DFT results

a-InGaZnO₄ model prepared by cooling at 270 K/ps, O atom (bonded to 2 In and 1 Ga; 3.27 Å from the defect) at interstitial H (charge +1; as a hydroxyl; nearest metals Ga at 2.4 Å, Ga at 2.6 Å, In at 2.7 Å, In at 2.8 Å and Ga at 2.9 Å) | DFT-r2SCAN (remark: not checked against measurements; a learned potential made the glass; without the cell's charged background, about 0.2 eV higher per unit of positive charge; with the core hole its sign may differ) | initial-state O 1s binding energy relative to the average for oxygen in the defect-free film 0.16 eV | ΔEB(O 1s, initial state) with respect to the same site in the defect-free cell 0.19 eV